Computed values

compound  symmetry  functional  volume per atom [Å3/atom]
Hf2Nb4Ge6Sb5Te  P4mm  DFT-r2SCAN  19.8
Li2Mg2O3  R-3m  DFT-r2SCAN  8.7
K2In2GeSe6  Cc  r2SCAN+rVV10  31.1
Tm2ZrNi2  C2/m  DFT-r2SCAN  20.2
Hf4Zr15N20  P-3m1  DFT-r2SCAN  12.2
GdCuGe24Si32P5H  P1  HSEsol  20.4
Ca16LaCu31O64  P-1  r2SCAN+U  11.1
HfAs2O7  C2/c  DFT-r2SCAN  19.1
La4Sc4PS10Cl  P1  DFT-r2SCAN  23.1
RaO  P63/mmc  DFT-r2SCAN  27.4
Ca5Ge3H  I4/mcm  DFT-r2SCAN  23.9
Hf2Ni3Pd3  P3m1  DFT-r2SCAN  14.3